DFT results

When AgIn₁₇Ga₁₁ [Cm] is calculated with r²SCAN, the Ag 4d PDOS at E_F (states/eV/Ag atom) is 0.056, the In 5s PDOS at E_F (states/eV/In atom) is 0.11, the In 5p PDOS at E_F (states/eV/In atom) is 0.25, the Ga 4s PDOS at E_F (states/eV/Ga atom) is 0.083 and the Ga 4p PDOS at E_F (states/eV/Ga atom) is 0.26. We ran r²SCAN on Mg3PtN [Pm-3m] and found that its Pt 5d PDOS at E_F (states/eV/Pt atom) is 0.11 and its N 2p PDOS at E_F (states/eV/N atom) is 0.31. We ran r²SCAN on Cu₈Ge₂As [Immm] and found that its Cu 3d PDOS at E_F (states/eV/Cu atom) is 0.10, its Ge 4s PDOS at E_F (states/eV/Ge atom) is 0.070, its Ge 4p PDOS at E_F (states/eV/Ge atom) is 0.44, its As 4s PDOS at E_F (states/eV/As atom) is 0.059 and its As 4p PDOS at E_F (states/eV/As atom) is 0.37. When Ag₄AuF₅ [Immm] is calculated with r²SCAN, the Ag 4d PDOS at E_F (states/eV/Ag atom) is 0.11, the Au 5d PDOS at E_F (states/eV/Au atom) is 0.082 and the F 2p PDOS at E_F (states/eV/F atom) is 0.056. When Sr4Ti3NbO12 [Im-3m] is calculated with r2SCAN+U, the Sr 4d PDOS at E_F (states/eV/Sr atom) is 0.027, the Ti 3d PDOS at E_F (states/eV/Ti atom) is 0.93, the Nb 4d PDOS at E_F (states/eV/Nb atom) is 0.96 and the O 2p PDOS at E_F (states/eV/O atom) is 0.021. We ran r2SCAN+rVV10 on Sc₅Sb₄Te [Immm] and found that its Sc 3d PDOS at E_F (states/eV/Sc atom) is 0.41, its Sb 5s PDOS at E_F (states/eV/Sb atom) is 0.002, its Sb 5p PDOS at E_F (states/eV/Sb atom) is 0.063, its Te 5s PDOS at E_F (states/eV/Te atom) is 0.002 and its Te 5p PDOS at E_F (states/eV/Te atom) is 0.042. We ran r²SCAN on AgIn₄Ga₂ [Cc] and found that its Ag 4d PDOS at E_F (states/eV/Ag atom) is 0.047, its In 5s PDOS at E_F (states/eV/In atom) is 0.099, its In 5p PDOS at E_F (states/eV/In atom) is 0.31, its Ga 4s PDOS at E_F (states/eV/Ga atom) is 0.062 and its Ga 4p PDOS at E_F (states/eV/Ga atom) is 0.29. When Y₂Zr₃Zn₂ [R3m] is calculated with r²SCAN, the Y 4d PDOS at E_F (states/eV/Y atom) is 0.38, the Zr 4d PDOS at E_F (states/eV/Zr atom) is 0.35 and the Zn 3d PDOS at E_F (states/eV/Zn atom) is 0.007. When Y₂W₂C₃ [C2/m] is calculated with r²SCAN, the Y 4d PDOS at E_F (states/eV/Y atom) is 0.42, the W 5d PDOS at E_F (states/eV/W atom) is 0.60 and the C 2p PDOS at E_F (states/eV/C atom) is 0.11. We ran r2SCAN+U on Ni₂InO₄ [Fd-3m] and found that its Ni 3d PDOS at E_F (states/eV/Ni atom) is 0.41, its In 5s PDOS at E_F (states/eV/In atom) is 0.004, its In 5p PDOS at E_F (states/eV/In atom) is 0.009 and its O 2p PDOS at E_F (states/eV/O atom) is 0.50. We ran r²SCAN on SrAu2In [R-3m] and found that its Sr 4d PDOS at E_F (states/eV/Sr atom) is 0.34, its Au 5d PDOS at E_F (states/eV/Au atom) is 0.073, its In 5s PDOS at E_F (states/eV/In atom) is 0.068 and its In 5p PDOS at E_F (states/eV/In atom) is 0.78. When NbNiRh2 [P4/mmm] is calculated with r²SCAN, the Nb 4d PDOS at E_F (states/eV/Nb atom) is 0.18, the Ni 3d PDOS at E_F (states/eV/Ni atom) is 0.53 and the Rh 4d PDOS at E_F (states/eV/Rh atom) is 0.38. We ran r²SCAN on HfTi₄Nb [P2₁/m] and found that its Hf 5d PDOS at E_F (states/eV/Hf atom) is 1.02, its Ti 3d PDOS at E_F (states/eV/Ti atom) is 1.07 and its Nb 4d PDOS at E_F (states/eV/Nb atom) is 0.93. We ran r²SCAN on Sr3PdGe3 [C2/m] and found that its Sr 4d PDOS at E_F (states/eV/Sr atom) is 0.27, its Pd 4d PDOS at E_F (states/eV/Pd atom) is 0.28, its Ge 4s PDOS at E_F (states/eV/Ge atom) is 0.017 and its Ge 4p PDOS at E_F (states/eV/Ge atom) is 0.43. We ran r²SCAN on Ca2LaSnN [P4/mmm] and found that its Ca 3d PDOS at E_F (states/eV/Ca atom) is 0.011, its La 5d PDOS at E_F (states/eV/La atom) is 0.036, its La 4f PDOS at E_F (states/eV/La atom) is 0.007, its Sn 5s PDOS at E_F (states/eV/Sn atom) is 0.00, its Sn 5p PDOS at E_F (states/eV/Sn atom) is 0.052 and its N 2p PDOS at E_F (states/eV/N atom) is 0.002. When Sc₅PdPt₄ [P4/mmm] is calculated with r²SCAN, the Sc 3d PDOS at E_F (states/eV/Sc atom) is 0.53, the Pd 4d PDOS at E_F (states/eV/Pd atom) is 0.20 and the Pt 5d PDOS at E_F (states/eV/Pt atom) is 0.23.